{"formula": "VAu5As", "sg": "No. 123", "xc": "HSE06 hybrid DFT", "remark": "not the ground state", "net moment [μB per atom]": 0.44}